Simulation summary

Within r2SCAN+rVV10, CdGeTe₂ (space group P3m1) is found to have a total magnetic moment per atom of 0.00 Bohr magnetons per atom. Within r2SCAN+rVV10, Nb₅SiSb₂ (space group Pnma) is found to have a total magnetic moment per atom of 0.00 Bohr magnetons per atom. ZnBe₃Se₄ (space group P6₃mc) was studied in r2SCAN, where its total magnetic moment per atom equals 0.00 Bohr magnetons per atom. SrBi₂O₆ (space group P3̄1m) was studied in r2SCAN+rVV10, where its total magnetic moment per atom equals 0.00 Bohr magnetons per atom. Within r2SCAN, InGaAl₂Bi₃As (space group Cm) is found to have a total magnetic moment per atom of 0.00 Bohr magnetons per atom. olivine-type beryllium aluminum oxide was studied in r2SCAN, where its total magnetic moment per atom equals 0.00 Bohr magnetons per atom. Within HSE06, Cu₆TiWTe₈ (space group F4̄3m) is found to have a total magnetic moment per atom of 0.00 Bohr magnetons per atom. Within r2SCAN+U, Mg₃WO₆ (space group Pc) is found to have a total magnetic moment per atom of 0.00 Bohr magnetons per atom. VFe₃ (space group Fm3̄m) was studied in r2SCAN, where its total magnetic moment per atom equals 1.36 Bohr magnetons per atom. Within r2SCANh, CdSn3GeTe3Se2 (space group P3m1) is found to have a total magnetic moment per atom of 0.00 Bohr magnetons per atom. Within r2SCAN, AgInP4S6 (space group P3) is found to have a total magnetic moment per atom of 0.00 Bohr magnetons per atom. Within r2SCAN+rVV10, LiPtTe₂ (space group P3̄m1) is found to have a total magnetic moment per atom of 0.00 Bohr magnetons per atom. Within r2SCAN, ThPt₂Sn (space group P6₃/mmc) is found to have a total magnetic moment per atom of 0.00 Bohr magnetons per atom. Co₃Ge₂Si (space group P6̄) was studied in r2SCAN, where its total magnetic moment per atom equals 0.00 Bohr magnetons per atom. Tc₂GaAlSi₂ (space group C2) was studied in HSEsol, where its total magnetic moment per atom equals 0.00 Bohr magnetons per atom. Within HSE06, Zn2AlTaN4 (space group Pm) is found to have a total magnetic moment per atom of 0.00 Bohr magnetons per atom. ThPaGeTe (space group P4/nmm) was studied in r2SCAN, where its total magnetic moment per atom equals 0.62 Bohr magnetons per atom. Within r2SCAN+rVV10, TlBi3 (space group Pm-3m) is found to have a total magnetic moment per atom of 0.00 Bohr magnetons per atom. Within r2SCAN, BeSiP2 (space group Pca21) is found to have a total magnetic moment per atom of 0.00 Bohr magnetons per atom. Within r2SCAN, Li6Ag3Sn (space group P4/mmm) is found to have a total magnetic moment per atom of 0.00 Bohr magnetons per atom. BaNi₂P₈ (space group Imm2) was studied in r2SCAN, where its total magnetic moment per atom equals 0.00 Bohr magnetons per atom. BaBiFeTiO₆ (space group Pmc2₁) was studied in r2SCAN+U, where its total magnetic moment per atom equals 0.00 Bohr magnetons per atom. Within r2SCAN, YInTe₃ (space group Fddd) is found to have a total magnetic moment per atom of 0.00 Bohr magnetons per atom. Mg₃W₂Mo₃N₁₀ (space group P6₃/mmc) was studied in r2SCAN, where its total magnetic moment per atom equals 0.00 Bohr magnetons per atom.